Simulation summary

With DFT (LDA), we obtain for monoclinic TiCu₄GeSe₆ [Cm] (remark: doubtful: it includes the strain energy of another functional's geometry) a formation energy referenced to the Imm2 phases of Cu₂GeSe₃ and Cu₂TiSe₃ of 1.357 meV atom⁻¹.